DFT results

r2SCAN predicts that AgAlGeS4 (space group I-4) (-1% uniaxial strain along [001]) has a V/N of 22.6 A^3/atom. PBEsol gives TaNb₂ (space group Cmmm, #65) a N(E) within ~0.2 eV of E_F of 1.442 states/eV per atom. PBEsol predicts that Co₇Sn (space group Fm-3m, #225) (+2.4% uniaxial deformation along [110], cell otherwise fixed) has a net magnetic moment μ of 1.24 μ_B/atom. r2SCAN predicts that RbBrF₂ (space group R-3m, #166) has a V/N of 26.9 A^3/atom. SevenNet-l3i5 (machine-learned potential) predicts that Sr₃Lu₂O₅Te (space group P4/mmm, #123) has a minimum optical phonon frequency ω_min at the Γ point (imaginary modes negative) of -82.07 cm^-1. BEEF-vdW predicts that MgCdHg₂Te₄ (space group P4mm, #99) has a N(E) within ~0.2 eV of E_F of 0.571 states/eV per atom. PET-MAD-S 1.6 (machine-learned potential) predicts that W₄MoGe₃ (space group I4/mcm, #140) has a V/N of 15.0 A^3/atom. PBEsol gives Au₂InSn (space group Cm, #8) (remark: doubtful) an energy relative to the R3m ordering of 19.27 meV atom⁻¹. SevenNet-0 (machine-learned potential) predicts that Hg₈S₆TeSe (space group Pm, #6) has an E_form of -0.14 eV per atom. mTASK gives SiBi₄Se₇ (space group P-3m1, #164) a hole eff. mass (directional harmonic avg.) of 0.735 m_e. r²SCAN+rVV10 predicts that Sb₂Sc₂Se₃Te₃ (space group R3m, #160) (-1.5% biaxial strain parallel to (0001)) has a calculated minimum direct band gap of 0.834 eV. r²SCAN+SOC gives CrRuGa (space group P3m1, #156) a N(E) within ~0.2 eV of E_F of 0.545 states/eV per atom, a largest atomic spin magnetic moment of 3.242 μB and a largest single-atom μ_orb (magnitude) of 0.019 μB. PET-MAD-S 1.6 (machine-learned potential) predicts that SnHgZn₂S₄ (space group I-42m, #121) (-3% biaxial strain parallel to (001)) has a V/N of 23.6 A^3/atom. AM05 gives Co₆BSnPb (space group P4/nmm, #129) (remark: doubtful: it includes the strain energy of another functional's geometry) an energy relative to the F-43m ordering of -4.231 meV atom⁻¹. LDA gives Hf₂SnSSe₅ (space group P3m1, #156) (+1% biaxial strain parallel to (0001)) a hole eff. mass (directional harmonic avg.) of 0.259 m_e. HISS gives Ni₃Te₄ (space group R-3m, #166) (at p = 20 GPa) a V/N of 16.8 A^3/atom. HSE06 predicts that Ba2AgTl4Al3 (space group P-4m2) has a calculated energy band gap of 0.00 eV. r²SCAN+rVV10 predicts that Ti2Rh2Co2ZnAl (space group P-4m2) has a V/N of 12.9 A^3/atom. As measured, unstrained SiC (α, P63mc) has an electron mass of 0.6 m_e (averaged effective mass). SG4 gives 36H-SiC (-2.25% biaxial strain in (0001), no Poisson relaxation) a m_e* of 0.52 m_e. HSE06 gives BaSr₂O₃ (space group C2/c, #15) an E_form of -2.67 eV per atom. vdW-DF gives YSc₃O₆ (space group R-3, #148) a m_e* of 1.45 m_e. r²SCAN+D3(BJ) gives WSe₂ (space group P2₁/m, #11) an average distance from the W site to its 2 nearest neighbors of 2.506 Å. LDA predicts that VMo₃S₇Se (space group P3m1, #156) (remark: doubtful: it includes the strain energy of another functional's geometry) has an E_form of -1.03 eV per atom. GFN1-xTB (tight binding) gives SiSn (space group P-3m1, #164) (+2% uniaxial deformation along [11-20], cell otherwise fixed) an energy relative to the unstrained structure of 3.193 meV atom⁻¹ and a uniaxial stress (+ tensile, − compressive) of 1.886 GPa. PBEsol predicts that MgC2 (space group P42/mnm) (+3% biaxial strain in the (100) plane) (remark: doubtful) has a hole eff. mass (directional harmonic avg.) of 1.451 m_e. MACE-MPA-0 (machine-learned potential) gives ZrNi7 (space group P-6m2) a K_0 of 178 GPa. SCAN+rVV10 gives RaMgBiH (space group P3m1, #156) a m_e* of 0.22 m_e. revTPSS predicts that La2Ru2GaSi (space group P4mm) has a calculated energy band gap of 0.00 eV. HSE06 gives Mg₃Hg₂SeTe₄ (space group R3m, #160) a calculated minimum direct band gap of 1.190 eV. r2SCAN gives WPtNi4Si6 (space group P4mm) a V/N of 12.4 A^3/atom. WC+SOC predicts that CaIn (space group Pm-3m, #221) has a N(E) within ~0.2 eV of E_F of 0.488 states/eV per atom and a mean carrier speed at the Fermi energy of 8.611 10⁵ m/s. GW (G0W0 from r²SCAN) predicts that RbRhS2 (space group R-3m) has a calculated minimum direct band gap of 2.057 eV.